{"formula": "FeIr₃", "sg": "P6₃/mmc", "xc": "DFT (r2SCAN)", "energy of formation [eV per atom]": -0.07}
{"formula": "NiAl", "sg": "R3̄", "xc": "DFT (r2SCAN)", "energy of formation [eV per atom]": -0.63, "measured": "NiAl (B2, Pm-3m): formation enthalpy = -120 kJ/mol, or -0.61 eV/atom"}
{"formula": "Mn3Cr2Nb(PO4)6", "sg": "P1", "xc": "r2SCAN+U", "energy of formation [eV per atom]": -2.40}
{"formula": "Nb₂Co₅GaB₂", "sg": "P4/mbm", "xc": "DFT (r2SCAN)", "energy of formation [eV per atom]": -0.36}
{"formula": "V7Al", "sg": "Cmmm", "xc": "DFT (r2SCAN)", "energy of formation [eV per atom]": -0.10}
{"formula": "Mg₈Au₆Al", "sg": "R3̄", "xc": "DFT (r2SCAN)", "energy of formation [eV per atom]": -0.54}
{"formula": "(NH₄)₂Cu(PO₃F)₂·2H₂O", "sg": "C2/m", "xc": "r2SCAN+rVV10", "energy of formation [eV per atom]": -1.35}
{"formula": "Ba₂GdInSe₅", "sg": "Cmc2₁", "xc": "r2SCAN+rVV10", "energy of formation [eV per atom]": -1.92}
{"formula": "SrCa2Cu2", "sg": "P4/mbm", "xc": "DFT (r2SCAN)", "energy of formation [eV per atom]": 0.00}
{"formula": "BaGdCuSeS2", "sg": "Cmcm", "xc": "r2SCAN+rVV10", "energy of formation [eV per atom]": -1.92}
{"formula": "MgRhGe₄", "sg": "I4/mcm", "xc": "DFT (r2SCAN)", "energy of formation [eV per atom]": -0.14}
{"formula": "CrIr", "sg": "Pnma", "xc": "DFT (r2SCAN)", "energy of formation [eV per atom]": -0.17}
{"formula": "Ba₂CuMgMn₂F₁₄", "sg": "P1̄", "xc": "r2SCAN+U", "energy of formation [eV per atom]": -3.25}
{"formula": "CaY2Mg5", "sg": "I4/mmm", "xc": "DFT (r2SCAN)", "energy of formation [eV per atom]": -0.07}
{"formula": "Bi₄I", "sg": "C2/m", "xc": "r2SCAN+rVV10", "energy of formation [eV per atom]": -0.12}
{"formula": "ZrVMo", "sg": "Imma", "xc": "DFT (r2SCAN)", "energy of formation [eV per atom]": -0.10}
{"formula": "YbAl₂Si₂O₈", "sg": "P3̄c1", "xc": "DFT (r2SCAN)", "energy of formation [eV per atom]": -3.20}
{"formula": "RbLi₂AcI₆", "sg": "R3̄", "xc": "r2SCAN+rVV10", "energy of formation [eV per atom]": -1.57}
{"formula": "ZrFe₄Ag", "sg": "F4̄3m", "xc": "DFT (r2SCAN)", "energy of formation [eV per atom]": 0.00}
{"formula": "LiPbAuS₂", "sg": "P2/c", "xc": "DFT (r2SCAN)", "energy of formation [eV per atom]": -0.71}
{"formula": "Co3Al", "sg": "Cmcm", "xc": "DFT (r2SCAN)", "energy of formation [eV per atom]": -0.23}
{"formula": "Ni₇(PO₄)₆", "sg": "P1̄", "xc": "r2SCAN+U", "energy of formation [eV per atom]": -1.86}
{"formula": "La5Ag2Zn", "sg": "I4/mcm", "xc": "DFT (r2SCAN)", "energy of formation [eV per atom]": -0.19}
{"formula": "C14H5AsO5S2W", "sg": "P-1", "xc": "r2SCAN+rVV10", "energy of formation [eV per atom]": -0.19}